First-principles data

Compound, Symmetry, Case, Theory, Remark, Result
clean TiN (100) facet, -, "(2,4-dimethylpentadienyl)(ethylcyclopentadienyl)ruthenium adsorbed, 1.16 nm² cell", RPBE//r2SCAN+rVV10, not checked against measurements; its electronic state is in doubt, "molecular E_ads, negative for exothermic adsorption 0.57 eV"
otherwise hydrogen-covered GaN(0001) surface, -, "reaction NH2* + H* → NH3(g) (recombinative desorption) at two neighbouring top atoms (Sc-NH2 and Ga-H), H on three top atoms in four, 1.05 nm² cell", transition-state theory on HSE06-D3(BJ)//r2SCAN+rVV10, r2SCAN+rVV10 missed its lab check on barriers; the products lie above the transition state; the surface rearranged as it relaxed, log10(k/s⁻¹) at 700 °C 2.5; log10(k/s⁻¹) at 900 °C 4.5; log10(k/s⁻¹) at 1100 °C 5.9
splitting of chemisorbed Ru(C₆H₆) into a ruthenium adatom and adsorbed C₆H₆ on Ru(101̄1), -, -, rev-vdW-DF2, an earlier saddle may be higher, "Ru-C separation at the saddle point for the dissociating bond 3.09 angstrom; ν‡ (magnitude of the imaginary frequency, fixed slab) 61 cm-1; net Bader charge of the adsorbate at the transition state -0.51 e; zero-point vibrational energy correction to the forward reaction barrier 0.02 eV"
gas-phase reaction W(NEt2)6 → W(NHEt)(NEt2)5 + C2H4, -, -, ωB97M(2)//PBE0-D3(BJ), not checked against measurements, Δ‡H at 298 K (one step) 276.5 kJ/mol
gas-phase dissociative ionization e⁻ + Cr(acac)2 → Cr(acac) + acac⁺ (rearranged) + 2 e⁻, -, acac: acetylacetonato, r2SCAN-D4//ωB97X-D3(BJ), not checked against measurements, reaction threshold energy from thermochemistry at 0 K 13.84 eV
the reaction BHOCH(CH2N(CH3)2)(CH3)* → dmap* + BH* on Cu(111), -, dmap: 1-dimethylamino-2-propoxide, harmonic transition-state theory on rev-vdW-DF2, this method missed its lab check on barriers, base-10 logarithm of the forward reaction rate constant in s⁻¹ at 200 °C -3.2; base-10 logarithm of the forward reaction rate constant in s⁻¹ at 300 °C -0.4; base-10 logarithm of the forward reaction rate constant in s⁻¹ at 400 °C 1.6; base-10 logarithm of the per-site reverse rate constant in s⁻¹ at 300 °C and unit coverages 9.0
Mg₃Co₂Ga₇, "C2/c, monoclinic", "r2SCAN structure, axes a < c < b", r2SCAN+SOC + Boltzmann transport with a constant relaxation time, the same calculation in r2SCAN missed its lab check on Hall coefficients for a constant mean free path; so anisotropic that a polycrystal's value can lie far from the mean, directionally averaged low-field Hall coefficient R_0 at T = 295 K 2.42 ×10⁻¹⁰ m³/C
PtCu₃, "Pm3̄m, cubic", -, LAK, not checked against measurements, "S_F, summed over both spins 34.8 Å⁻²; Fermi velocity averaged over the Fermi surface 8.60 ×10⁵ m/s; density of states at the Fermi level 0.382 states/(eV atom)"
MoP, "P6̄m2, hexagonal", "freestanding 1.11-nm-thick (0001)-oriented thin film, 7 atomic layers, both faces P-terminated, 300 K, current along [1-100]", DFT-r2SCAN, not checked against measurements; very sensitive to the Fermi level, ballistic conductance normalised to width 3.82 G₀/nm; G_ballistic/A 0.266 ×10¹⁵ S/m²; bulk-normalized ballistic conductance per area 0.448; ratio of electrical conductivity to that of the bulk for a common constant relaxation time 0.254
hydrogenated amorphous silicon nitride (SiN:H) with 20% H (modelled as Si44N62H26), -, "reaction Si-H + CH3OH → Si-OCH3 + H2 of one molecule with one Si-H bond, at one 1.48 Å bond picked for a low transition state, with the attacked Si bonded to 1 H and 3 N, and the leaving H to 1 Si", r2SCAN on r2SCAN+rVV10 geometries, not checked against measurements; the glass is a bond-switching model, pre-reactive complex energy relative to the separated reactants (free molecule and empty glass) -0.48 eV
the gas-phase dissociation AlCl2(OEt) → AlCl2 + OEt, -, -, ωB97M-V//ωB97X-D3(BJ), not checked against measurements; a structure keeps a stray imaginary mode, bond dissociation energy D_0 4.83 eV
the gas-phase dissociative electron attachment e⁻ + SnMe3(CH2tBu) → SnMe3⁻ + CH2tBu, -, -, PBE0-D3(BJ)//ωB97X-D3(BJ), not checked against measurements, reaction threshold energy from thermochemistry at 0 K 1.29 eV
the reaction Ti(N(CH3)2)Cl2* → TiCl2* + N(CH3)2* on Al-terminated Al3Ti(110), -, -, harmonic transition-state theory on RPBE//rev-vdW-DF2, -, base-10 logarithm of the forward reaction rate constant in s⁻¹ at 200 °C 4.0; base-10 logarithm of the forward reaction rate constant in s⁻¹ at 300 °C 5.5; base-10 logarithm of the forward reaction rate constant in s⁻¹ at 400 °C 6.6; base-10 logarithm of the per-site reverse rate constant in s⁻¹ at 300 °C and unit coverages 6.2
aqueous cleavage of the Si-H bond of Si(SiH3)(PH2)(OH)-H (a cluster model of silicon with phosphorus) by water, -, "3 further explicit waters, in pure water, associative path", DLPNO-CCSD(T)/CBS//B3LYP-D4 plus ωB97M-V/SMD solvation, this method missed its lab check; the change with temperature is unreliable, lg(k/s⁻¹) per bond from Eyring theory in pure H2O at 80 °C -4.9; lg(k/s⁻¹) per bond from Eyring theory in pure H2O at 160 °C -3.2
amorphous InGaZnO4, -, "O atom (bonded to 2 In, 1 Ga and 1 Zn; 3.78 Å from the defect) at interstitial H (charge +1; as a hydroxyl; nearest metals Zn at 2.2 Å, Ga at 2.4 Å, In at 2.7 Å, Ga at 2.8 Å and In at 2.9 Å)", LAK on r2SCAN geometries, such values missed their lab check; a learned potential made the glass, ¹⁷O quadrupolar coupling constant C_Q -2.89 MHz
"loss of one F atom from adsorbed SiClF to the surface, forming SiCl* and F*, on Si-terminated TaSi₂(101̄2)", -, -, optB88-vdW//rev-vdW-DF2, not checked against measurements, ΔE of reaction with adsorbates at infinite separation -0.21 eV